Simulation summary

wurtzite AlN (space group P63mc), Ge on Al's site next to a vacancy of Al, charge 0, spin 1, about C1 symmetry, nucleus: Al with 4 N at 1.87 to 1.89 Å, 1.87 Å from the atom with the most spin, the lower in isotropic coupling's size of 2 such / HSE06 hybrid DFT (remark: the isotropic part lacks core polarization) / ²⁷Al Fermi contact coupling A_iso -13.7 MHz / ²⁷Al anisotropic hyperfine constant b (A∥ = a + 2b) 0.64 MHz
alpha-Al2O3 (space group R-3c, no. 167), Ca_Al–Zn_Al center, charge -1, spin 1/2, about C1 symmetry, nucleus: Al with 6 O at 1.85 to 1.96 Å, 1.91 Å from the atom with the most spin / HSE06 hybrid DFT (remark: the isotropic part lacks core polarization) / ²⁷Al Fermi contact coupling A_iso -10.3 MHz / ²⁷Al anisotropic hyperfine constant b (A∥ = a + 2b) 2.02 MHz